Computed values

## Fe5Cu4Pt (P4/mmm, no. 123)
DFT-PBEsol results
net magnetization: 1.3 Bohr magnetons per atom

## nickel (Fm-3m, no. 225)
DFT-PBE results
net magnetization: 0.6 Bohr magnetons per atom
measured: saturation moment per atom 0.6 μB (bulk)

## LaAgV2O6 (P4/mmm, no. 123)
DFT-PBE results
net magnetization: 0.2 Bohr magnetons per atom

## chromium trichloride, sheet, +1% biaxial strain in its plane
DFT-PBEsol results
net magnetization: 0.8 Bohr magnetons per atom

## ordered ReS1.5Se0.5 (P3m1, no. 156)
rVV10 results
net magnetization: 0.1 Bohr magnetons per atom

## FeCo2Mn (C2/m, no. 12)
DFT-PBEsol results
net magnetization: 2.0 Bohr magnetons per atom

## MoPtS3Se (Pm, no. 6)
r2SCAN+rVV10 results
net magnetization: 0.0 Bohr magnetons per atom

## HfV (P-6m2, no. 187), at 10 GPa
LDA (VWN) results
net magnetization: 0.4 Bohr magnetons per atom

## RbNaNiF4 (I4mm, no. 107), on the lattice of KNaNiF4
DFT-PBEsol results
net magnetization: 0.3 Bohr magnetons per atom

## VNCl (Cmmm, no. 65), at 2 GPa
r2SCAN+D3(BJ)-ATM results
net magnetization: 0.2 Bohr magnetons per atom

## RuCo (C2/m, no. 12)
DFT-PBEsol results
net magnetization: 0.5 Bohr magnetons per atom

## Na2Cu2MoO6 (C2, no. 5)
DFT-HSE06 results
net magnetization: 0.0 Bohr magnetons per atom

## L12 FeNi3
DFT-PBE results
net magnetization: 1.2 Bohr magnetons per atom
measured: saturation moment per atom 1.22 μB (single crystal, 300 K, atomically ordered, volume magnetization)

## CoNi3B2 (Fmm2, no. 42)
DFT-PBE results
net magnetization: 0.1 Bohr magnetons per atom

## orthorhombic dicobalt silicide, spins ferromagnetic
DFT (LDA) results
net magnetization: 0.2 Bohr magnetons per atom

## Nd2TiAlO6 (P4/mmm, no. 123)
DFT-PBE results
remark: not the ground state
net magnetization: 0.7 Bohr magnetons per atom

## LiMn3Fe2O8 (R3m, no. 160), at 1.5 GPa
DFT-PBEsol results
net magnetization: 0.9 Bohr magnetons per atom

## Ni3Bi4O6F6 (I-43m, no. 217)
DFT-r2SCAN results
net magnetization: 0.1 Bohr magnetons per atom

## Cu2FeH6 (Fm-3m)
DFT-PBE results
net magnetization: 0.2 Bohr magnetons per atom

## LiVNBr (P-6m2)
DFT-PBEsol results
net magnetization: 0.1 Bohr magnetons per atom

## CaMnF4 (I4/mcm)
DFT-PBE results
net magnetization: 0.8 Bohr magnetons per atom

## CuZr (Pm-3m, no. 221)
DFT (LDA) results
remark: doubtful
net magnetization: 0.0 Bohr magnetons per atom

## VMo2S3Se3 (P3m1)
LAK results
net magnetization: 0.1 Bohr magnetons per atom

## Sr2TiMoO6 (I4/m, no. 87), -1.5% uniaxial strain along [100]
DFT-PBE results
remark: doubtful
net magnetization: 0.0 Bohr magnetons per atom

## Co7AuIn4 (P2/m, no. 10)
DFT-PBEsol results
net magnetization: 0.6 Bohr magnetons per atom

## Pb2ZrRuO6 (I4/m, no. 87)
DFT-PBEsol results
net magnetization: 0.2 Bohr magnetons per atom

## grattarolaite (Fe3PO7) (R3m, no. 160)
DFT-PBEsol results
remark: not the ground state
net magnetization: 1.4 Bohr magnetons per atom

## CsMn2P2 (I4/mmm, no. 139)
MS2 results
net magnetization: 0.8 Bohr magnetons per atom

## Fe2CoPd (P4/mmm, no. 123), +0.8% uniaxial strain along [100]
RPBE results
net magnetization: 2.0 Bohr magnetons per atom

## Zr4Fe2In5 (P2/m, no. 10)
DFT-PBE results
net magnetization: 0.0 Bohr magnetons per atom

## L10 NiPd (P4/mmm, no. 123)
DFT-PBEsol results
net magnetization: 0.5 Bohr magnetons per atom

## iron monoantimonide (Cmcm, no. 63)
DFT-r2SCAN results
net magnetization: 0.0 Bohr magnetons per atom